Computed values

We ran r²SCAN on the 197Au Mössbauer spectrum of Au2ZrGa [Fm-3m] and found that its Mössbauer quadrupole splitting of gold is 0.00 mm/s.
We ran r²SCAN on the 197Au Mössbauer spectrum of PdPtAuZn [F-43m] and found that its Mössbauer quadrupole splitting of gold is 0.00 mm/s.
We ran r²SCAN on the 197Au Mössbauer spectrum of ScAu2Sn [Fm-3m] and found that its Mössbauer quadrupole splitting of gold is 0.00 mm/s.
We ran r²SCAN on the 197Au Mössbauer spectrum of NbNi4Au [F-43m] and found that its Mössbauer quadrupole splitting of gold is 0.00 mm/s.
We ran r²SCAN on the 197Au Mössbauer spectrum of YMg2Au [F-43m] and found that its Mössbauer quadrupole splitting of gold is 0.00 mm/s.
We ran r²SCAN on the 197Au Mössbauer spectrum of AuZnIn [F-43m] and found that its Mössbauer quadrupole splitting of gold is 0.00 mm/s.
When the 197Au Mössbauer spectrum of AuAl7 [Fm-3m] is calculated with r²SCAN, the Mössbauer quadrupole splitting of gold is 0.00 mm/s.
When the 197Au Mössbauer spectrum of Co4AuSe8 [F-43m] is calculated with r²SCAN, the Mössbauer quadrupole splitting of gold is 0.00 mm/s.
When the 197Au Mössbauer spectrum of MgCuAgAu [F-43m] is calculated with r²SCAN, the Mössbauer quadrupole splitting of gold is 0.00 mm/s.
We ran r2SCAN+rVV10 on the 197Au Mössbauer spectrum of Sr2AuAs [Fm-3m] and found that its Mössbauer quadrupole splitting of gold is 0.00 mm/s.
When the 197Au Mössbauer spectrum of L12 Pd3Au [Pm-3m] is calculated with r²SCAN, the Mössbauer quadrupole splitting of gold is 0.00 mm/s.
We ran r²SCAN on the 197Au Mössbauer spectrum of PdAuSi [F-43m] and found that its Mössbauer quadrupole splitting of gold is 0.00 mm/s.
When the 197Au Mössbauer spectrum of Mg2AuZn [Fm-3m] is calculated with r²SCAN, the Mössbauer quadrupole splitting of gold is 0.00 mm/s.
We ran r²SCAN on the 197Au Mössbauer spectrum of NdAu2In [Fm-3m] and found that its Mössbauer quadrupole splitting of gold is 0.00 mm/s.
We ran r²SCAN on the 197Au Mössbauer spectrum of Mg7Au [Fm-3m] and found that its Mössbauer quadrupole splitting of gold is 0.00 mm/s.
We ran r²SCAN on the 197Au Mössbauer spectrum of LuNi4Au [F-43m] and found that its Mössbauer quadrupole splitting of gold is 0.00 mm/s.
We ran r²SCAN on the 197Au Mössbauer spectrum of AgAuZnAl [F-43m] and found that its Mössbauer quadrupole splitting of gold is 0.00 mm/s.
When the 197Au Mössbauer spectrum of Ni4AuSe8 [F-43m] is calculated with r²SCAN, the Mössbauer quadrupole splitting of gold is 0.00 mm/s.
When the 197Au Mössbauer spectrum of HoNi4Au [F-43m] is calculated with r²SCAN, the Mössbauer quadrupole splitting of gold is 0.00 mm/s.
When the 197Au Mössbauer spectrum of YAu2Bi [Fm-3m] is calculated with r²SCAN, the Mössbauer quadrupole splitting of gold is 0.00 mm/s.
When the 197Au Mössbauer spectrum of AuZnAl [F-43m] is calculated with r²SCAN, the Mössbauer quadrupole splitting of gold is 0.00 mm/s.
When the 197Au Mössbauer spectrum of ErNi4Au [F-43m] is calculated with r²SCAN, the Mössbauer quadrupole splitting of gold is 0.00 mm/s.
We ran r²SCAN on the 197Au Mössbauer spectrum of Mg2IrAu [Fm-3m] and found that its Mössbauer quadrupole splitting of gold is 0.00 mm/s.
When the 197Au Mössbauer spectrum of MgAu2Zn [Fm-3m] is calculated with r²SCAN, the Mössbauer quadrupole splitting of gold is 0.00 mm/s.
When the 197Au Mössbauer spectrum of Cs2RbAuF6 [Fm-3m] is calculated with r²SCAN, the Mössbauer quadrupole splitting of gold is 0.00 mm/s.
We ran r²SCAN on the 197Au Mössbauer spectrum of GdCu4Au [F-43m] and found that its Mössbauer quadrupole splitting of gold is 0.00 mm/s.
We ran r²SCAN on the 197Au Mössbauer spectrum of TiPtAuAl [F-43m] and found that its Mössbauer quadrupole splitting of gold is 0.00 mm/s.
We ran r²SCAN on the 197Au Mössbauer spectrum of MgHfAuZn [F-43m] and found that its Mössbauer quadrupole splitting of gold is 0.00 mm/s.
When the 197Au Mössbauer spectrum of LaMgCuAu [F-43m] is calculated with r²SCAN, the Mössbauer quadrupole splitting of gold is 0.00 mm/s.